GGA-PBE gives a film, in (001) orientation, of niobium(IV) carbide (thickness t ≈ 11 Å) a density of states within about 0.2 eV of the Fermi level of 0.370 states/eV per atom.

GGA-PBEsol gives a Ni_Co center (site 8 of 8) in Co4Cu3 (space group #156) (12.5% Ni doping) a density of states within about 0.4 eV of the Fermi level of 0.781 states/eV per atom, a spin polarisation near the Fermi level of -49.44 %, a net spin moment of the cell of 11.42 μB and a largest spin moment on one atom of 1.647 μB.

GGA-PBEsol predicts that AlIn3N4 (space group #186) has an energy of mixing from InN and AlN in the P63mc structure of 23.41 meV/atom.

GGA-PBEsol predicts that the (111) face of alpha-AuTi3 (slab thickness = 13.9 Å) has a work function of 4.4 eV.

HSE06@PBE gives the (110) surface of rock-salt BaSe (space group Fm-3m) (9.3 Å film) an electron affinity of 1.7 eV. Experiment gives BaSe (cubic, Fm-3m) an electron affinity of 0.95 eV (298 K).

GGA-PBE gives CuAlTe2 (space group I-42d) a volume of 28 Å³/atom.

HSE gives a freestanding sheet of SnSb2S2Te2 (space group #160) (layer count 1) (remark: doubtful) an electron affinity of 4.1 eV.

r2SCAN+D3(BJ) gives the (001) face of bcc elemental mercury (slab thickness = 9.4 Å) an electron affinity of 4.2 eV.

MACE-MPA-0 (machine-learned potential) predicts that Ge substituting for Al in Ga3AlO6 (space group R3) (1 in 4) has a substitution energy of 3.9 eV.

HSE06@PBE gives LiF (space group Fm-3m) a computed band gap of 11.0 eV. When it is measured, the band gap is 14.0 eV.

PET-OMAD-S (machine-learned potential) predicts that Sc4AlN5 (space group #87) has an energy of formation of -1.9 eV/atom.

PBE+D3(BJ) predicts that BiSb3Te6 (space group #160) has a lattice constant a of 4.303 Å and a lattice constant c of 59.58 Å.

DFT-LDA predicts that BaSrSn2O4 (space group #4) (remark: doubtful: it includes the strain energy of another functional's geometry) has an energy of formation of -2.3 eV/atom.

GGA-PBE gives zinc-blende SnGe a volume of 30 Å³/atom.

PET-MAD-S 1.6 (machine-learned potential) gives Si2SnGe (space group #157) a bulk modulus of 68 GPa.